C15 TaCo2 [Fd-3m], molybdenum incorporated on the tantalum sublattice (Mo_Ta), 25% Mo | r2SCAN meta-GGA | density of states within about 0.4 eV of the Fermi level 1.001 states/eV per atom | spin polarisation near the Fermi level -11.67 % | largest spin moment on one atom 1.550 μB
RhAl2 [Fm-3m], nickel incorporated on the aluminum sublattice (Ni_Al), 1 in 16 | AM05 (remark: doubtful) | density of states within about 0.4 eV of the Fermi level 0.492 states/eV per atom